{"compound": "SnIrCoMg", "space_group": "F-43m", "method": "optB86b-vdW+SOC", "net magnetic moment [μB per atom]": 0.09}
{"compound": "MgRh4CoGa2", "space_group": "P4/mmm", "system": "+3.6% shear strain between [001] and [110]", "method": "v2-sregTM", "net magnetic moment [μB per atom]": 0.33}
{"compound": "C10H8Cl2CuI2N2", "space_group": "P-1", "method": "PBEsol+SOC", "net magnetic moment [μB per atom]": 0.04}
{"compound": "MnPtAl", "space_group": "P63/mmc", "method": "DFT (r2SCAN)", "net magnetic moment [μB per atom]": 1.33}
{"compound": "Cs2NpI6", "space_group": "Fm-3m", "method": "PBEsol+SOC", "net magnetic moment [μB per atom]": 0.30}
{"compound": "LaCo12", "space_group": "I4/mmm", "method": "DFT (PBEsol)", "net magnetic moment [μB per atom]": 1.40}
{"compound": "RaCrS2", "space_group": "P4/nmm", "system": "+4.5% biaxial strain in the (001) plane", "method": "DFT-LDA", "net magnetic moment [μB per atom]": 0.99}
{"compound": "USb", "space_group": "Fm-3m", "method": "rVV10", "net magnetic moment [μB per atom]": 1.39}
{"compound": "Mn2Fe3Pt2Ni", "space_group": "Pmm2", "method": "hybrid DFT (HSE06)", "remark": "not the ground state; doubtful: it relaxed to a cell whose proportions differ from the given one's by over 8%", "net magnetic moment [μB per atom]": 2.48}
{"compound": "Bi2FeCoO8", "space_group": "Cmmm", "system": "at p = 1.5 GPa", "method": "hybrid DFT (HSE06)", "net magnetic moment [μB per atom]": 0.41}
{"compound": "wolframite-type manganese(II) molybdate", "space_group": "P2/c", "system": "-2.25% (001) biaxial strain, out-of-plane dimension fixed", "method": "LC-ωPBE", "net magnetic moment [μB per atom]": 0.83}
{"compound": "Ni13Pd2", "space_group": "P-1", "system": "using the Pd2Cu13 cell parameters", "method": "hybrid DFT (HSE06)", "net magnetic moment [μB per atom]": 0.87}
{"compound": "Pd5V", "space_group": "Cmmm", "system": "under biaxial strain of -1.6% in the (100) plane", "method": "DFT (PBEsol)", "net magnetic moment [μB per atom]": 0.08}
{"compound": "MgCrH6", "space_group": "R-3", "method": "OFR2", "net magnetic moment [μB per atom]": 0.28}
{"compound": "copper(II) aluminate spinel", "system": "uniaxial strain ∥ [111]: -1%", "method": "DFT (r2SCAN)", "net magnetic moment [μB per atom]": 0.14}
{"compound": "MnHgBr2", "space_group": "C2/m", "method": "PBEsol+U", "net magnetic moment [μB per atom]": 0.00}
{"compound": "GaCo2La", "space_group": "P6_3/mmc", "system": "using the LaPd2Ga cell parameters", "method": "DFT (PBEsol)", "net magnetic moment [μB per atom]": 0.27}
{"compound": "Ni7Co2Fe3", "space_group": "C2", "method": "PBEsol+SOC", "net magnetic moment [μB per atom]": 1.28}
{"compound": "Mn2TiS6", "space_group": "C2/m", "method": "rev-vdW-DF2", "net magnetic moment [μB per atom]": 0.61}
{"compound": "Ni6Co3Fe5", "space_group": "Cm", "method": "DFT (PBEsol)", "net magnetic moment [μB per atom]": 1.51}
{"compound": "Pd9Fe7", "space_group": "I4/mmm", "system": "under biaxial strain of +0.5% in the (110) plane", "method": "hybrid DFT (HSE06)", "remark": "not the ground state", "net magnetic moment [μB per atom]": 0.26}
{"compound": "CuK2C2O6", "space_group": "Fdd2", "system": "at p = 9 GPa", "method": "HLE16", "net magnetic moment [μB per atom]": 0.09}
{"compound": "Mn2Co3", "space_group": "R-3m", "method": "DFT (PBEsol)", "net magnetic moment [μB per atom]": 1.87}
{"compound": "vanadium monotelluride (VTe)", "space_group": "Cmcm", "system": "under biaxial strain of +2% in the (001) plane", "method": "PBEsol+U", "net magnetic moment [μB per atom]": 0.00}